[DFT-r2SCAN] Cu on the Co site at the coincidence interface between B20 CoSi(001) and Ti-terminated TiN(111), substituting on the most open Co site, one solute atom per 1.15 nm², matched at 6:15 surface cells, rotated by 0°, TiN strained by 1.5% and -2.4% (remark: not checked against measurements; an idealized interface, with no sites tried inside the TiN; the host has moments that may be an artifact; the interface was relaxed in a higher electronic state): E_seg relative to a substitutional site in bulk CoSi (negative if bound) = -0.56 eV
[DFT-r2SCAN] Al in place of Co at the B20 CoSi(001) ∥ O-terminated α-quartz SiO₂(0001) coincidence interface, substituting on the most compressed Co site, one solute atom per 1.54 nm², matched at 8:7 surface cells, rotated by 0°, SiO2 strained by 2.9% and 1.8% (remark: not checked against measurements; an idealized interface, with no sites tried inside the SiO2; the partner has distorted; the host has moments that may be an artifact; the interface was relaxed in a higher electronic state): E_seg relative to a substitutional site in bulk CoSi (negative if bound) = 0.14 eV
[DFT-r2SCAN] B substituting for Si at the coincidence interface of B20 CoSi(001) with Ta-terminated WC-type TaN(0001), substituting for Si 1.3 Å from the interface plane, one solute atom per 1.54 nm², matched at 8:21 surface cells, rotated by 0°, TaN strained by -0.5% and -1.5% (remark: not checked against measurements; an idealized interface, with no sites tried inside the TaN; the host has moments that may be an artifact; the interface was relaxed in a higher electronic state): E_seg relative to a substitutional site in bulk CoSi (negative if bound) = -1.51 eV
[DFT-r2SCAN] Cl substituting for Si at the coincidence interface of B20 CoSi(001) with Ti(0001), substituting on the most open Si site, one solute atom per 1.15 nm², matched at 6:15 surface cells, rotated by 0°, Ti strained by 3.4% and -0.5% (remark: not checked against measurements; an idealized interface, with no sites tried inside the Ti; the partner has distorted; a lower structure may exist; a lower, rearranged form isn't counted; the host has moments that may be an artifact; the interface was relaxed in a higher electronic state; the solute relaxes over 1 Å off that site): E_seg relative to a substitutional site in bulk CoSi (negative if bound) = -2.95 eV
[RPBE+D4] Si substituting for Co at the coincidence interface of B20 CoSi(001) with two sheets of graphene, one antisite atom per 0.77 nm², matched at 4:15 surface cells, rotated by 15°, graphene strained by 0.8% and -3% (remark: not checked against measurements; an idealized interface, with no sites tried inside the graphene; the interface was relaxed in a higher electronic state): E_seg at the most stable segregation site, relative to a substitutional site in bulk CoSi (negative if bound) = -2.39 eV